Calculated properties

Q: What does PBEsol on HSE06 geometries give for a technetium atom occupying a gallium lattice site in gallium mononitride (charge +2, spin 1, about C3v symmetry, nucleus: Ga with 4 N at 1.92 to 2.02 Å, 3.24 Å from the atom with the most spin, mean of 6 alike)?
A: The quadrupole coupling eQVzz/h of ⁶⁹Ga is 27.3 MHz and the net spin on the atom (in its Voronoi cell) is 0.015 electrons.